Computed values

Crystal & Symmetry & System & Method & Result \\
\hline
Sn8S4SeTe3 & C2/m, #12 & -2% uniaxial strain along [001] & GAM & energy relative to the unstrained cell 1.029 meV/atom; uniaxial stress, positive in tension -0.589 GPa \\
La-Cu-Al-Ga compound La2Cu2AlGa5 & Amm2, #38 & +2.4% uniaxial strain along [001] & PET-OMat-S (machine-learned potential) & energy relative to the unstrained cell 2.236 meV/atom; uniaxial stress, positive in tension 1.551 GPa \\
Hf2S (hafnium sulfide) & P6_3/mmc, #194 & -2.4% uniaxial strain along [1-100] & DFT (r2SCAN) & energy relative to the unstrained cell 6.038 meV/atom; uniaxial stress, positive in tension -4.085 GPa \\
rocksalt YN & - & +1.6% biaxial strain in the (110) plane, other dimensions held & SOGGA & energy relative to the unstrained cell 9.149 meV/atom; mean in-plane stress, positive in tension 6.402 GPa \\